hexagonal Ge2Bi2Te5 (P-3m1), -0.8% biaxial strain in the (0001) plane | rev-vdW-DF2 | directional harmonic mean hole mass ⟨1/m_h*⟩⁻¹ 0.090 m_0 | elastic strain energy 0.953 meV atom⁻¹ | mean in-plane stress σ_∥ (positive = tensile) -0.589 GPa
Zr2Hf2PtSe10 (P3m1) | r2SCAN+rVV10 | directional harmonic mean hole mass ⟨1/m_h*⟩⁻¹ 0.862 m_0
arsenopyrite-type iridium pernitride, +1% uniaxial strain along [010], other dimensions held | GLLB-SC | directional harmonic mean hole mass ⟨1/m_h*⟩⁻¹ 0.396 m_0
Cu2SiSe3 (Cc), -0.8% biaxial strain in the (010) plane | DFT (PBEsol) | directional harmonic mean hole mass ⟨1/m_h*⟩⁻¹ 0.146 m_0 | elastic strain energy 1.118 meV atom⁻¹ | mean in-plane stress σ_∥ (positive = tensile) -1.055 GPa
InGa7Se7S (P3m1), at 3 GPa | PBEsol+D3 | directional harmonic mean hole mass ⟨1/m_h*⟩⁻¹ 0.210 m_0
RbNa2Li3P2 (R-3m) | PBEsol+D3 | directional harmonic mean hole mass ⟨1/m_h*⟩⁻¹ 0.730 m_0
KNaCu2S2 (Pnnm) | r2SCAN meta-GGA | directional harmonic mean hole mass ⟨1/m_h*⟩⁻¹ 0.292 m_0 | energy relative to the Imm2 ordering -1.360 meV atom⁻¹
rhombohedral BiFeO3 (R3c), -1% biaxial strain in the (11-20) plane | HISS (remark: doubtful) | directional harmonic mean hole mass ⟨1/m_h*⟩⁻¹ 2.025 m_0